Computed values

[DFT (PBEsol)] Nb6MoCr (space group I4/mmm), (100) surface, 6.8 Å film: density of states within about 0.2 eV of the Fermi level = 1.184 states/eV per atom, spin polarisation near the Fermi level = -1.29 %, largest spin moment on one atom = 1.515 μB
[vdW-DF2] TaPd5Al4 intermetallic (space group P4/mmm): density of states within about 0.2 eV of the Fermi level = 0.435 states/eV per atom
[DFT (PBEsol)] Mg3Sc3Pd2Au intermetallic, slab cut parallel to the (10-10) plane, with a thickness of about 12 Å, orientation given in the ordered crystal's own axes: density of states within about 0.2 eV of the Fermi level = 0.877 states/eV per atom
[r²SCAN+rVV10] Fe4CoSi (space group P4/mmm), (101) surface, 10.6 Å film: density of states within about 0.2 eV of the Fermi level = 0.496 states/eV per atom, spin polarisation near the Fermi level = -27.86 %, largest spin moment on one atom = 3.130 μB
[r²SCAN+SOC] Ta2Mo intermetallic (space group C2/m), (100) surface, film thickness 16.0 Å: density of states within about 0.2 eV of the Fermi level = 1.000 states/eV per atom
[HSE06 hybrid DFT] HfAuAg, (110) film, about 8 Å thick, with Cd for the outermost Ag: density of states within about 0.2 eV of the Fermi level = 0.493 states/eV per atom
[rVV10] RhPd intermetallic, slab cut parallel to the (0001) plane, ~9 Å slab cut parallel to the {0001} planes of the hexagonal parent structure: density of states within about 0.2 eV of the Fermi level = 1.668 states/eV per atom
[r2SCAN meta-GGA] (110)-oriented Ge1 Pd2 Si1 surface (space group P4mm), film thickness 4.8 Å: density of states within about 0.2 eV of the Fermi level = 0.158 states/eV per atom